* HgMgTe (Hg content 12.5%)/CdSTe (Te content 93.75%), pseudomorphic on CdTe(001): HSE06 + SOC conduction band step from Hg0.125Mg0.875Te to CdS0.0625Te0.9375 -0.829 eV, valence band step from CdS0.0625Te0.9375 to Hg0.125Mg0.875Te -0.455 eV, calculated energy gap of Hg0.125Mg0.875Te 2.456 eV, calculated energy gap of CdS0.0625Te0.9375 1.172 eV
* In0.8125Ga0.1875As/In0.9375Al0.0625As on InP(001): HSE06 + SOC conduction band step from In0.8125Ga0.1875As to In0.9375Al0.0625As 0.041 eV, valence band step from In0.9375Al0.0625As to In0.8125Ga0.1875As 0.003 eV, calculated energy gap of In0.8125Ga0.1875As 0.421 eV, calculated energy gap of In0.9375Al0.0625As 0.465 eV
* Si0.5Ge0.5/Si on Si0.5Ge0.5(110): HSE06 + SOC conduction band step from Si0.5Ge0.5 to Si -0.300 eV, valence band step from Si to Si0.5Ge0.5 0.283 eV, calculated energy gap of Si0.5Ge0.5 0.991 eV, calculated energy gap of Si 0.975 eV [measured: the interface of Si with Si0.5Ge0.5: conduction band offset = 60 meV (in size, film, 298 K, superlattice layers thicker than critical thickness, approximate, I-V transport), valence band offset = 360 meV (Si0.5Ge0.5's edge is the higher, film, strained, on unstrained Si (y = 0), error 60 meV, in situ x-ray photoemission)]
* β-(Al0.375Ga0.625)2O3/β-(Al0.625Ga0.375)2O3, pseudomorphic on β-Al0.25Ga1.75O3(001): a dielectric-dependent hybrid + SOC conduction band step from β-(Al0.375Ga0.625)2O3 to β-(Al0.625Ga0.375)2O3 0.464 eV, calculated energy gap of β-(Al0.375Ga0.625)2O3 5.806 eV, calculated energy gap of β-(Al0.625Ga0.375)2O3 6.407 eV
* GaAs0.0625P0.375Sb0.5625/ZnCdS (Zn content 12.5%), pseudomorphic on InP(110): HSE06 + SOC (remark: this method failed a lab check: barrier for electrons) conduction band step from GaAs0.0625P0.375Sb0.5625 to Zn0.125Cd0.875S -0.562 eV
* In0.25Al0.375Ga0.375P/AlAsP (P content 87.5%), pseudomorphic on GaAs(001): HSE06 + SOC conduction band step from In0.25Al0.375Ga0.375P to AlAs0.125P0.875 -0.344 eV, valence band step from AlAs0.125P0.875 to In0.25Al0.375Ga0.375P 0.227 eV, calculated energy gap of In0.25Al0.375Ga0.375P 1.982 eV, calculated energy gap of AlAs0.125P0.875 1.864 eV
* β-Al0.75In0.5Ga0.75O3/β-AlGaO3, pseudomorphic on β-Ga2O3(−201): a dielectric-dependent hybrid + SOC conduction band step from β-Al0.75In0.5Ga0.75O3 to β-AlGaO3 0.611 eV, calculated energy gap of β-Al0.75In0.5Ga0.75O3 4.969 eV, calculated energy gap of β-AlGaO3 6.054 eV
* SrGeO3/LaAl0.75Sc0.25O3, pseudomorphic on SrGeO3(001): a dielectric-dependent hybrid + SOC (remark: this method failed a lab check: barrier for electrons) conduction band step from SrGeO3 to LaAl0.75Sc0.25O3 3.104 eV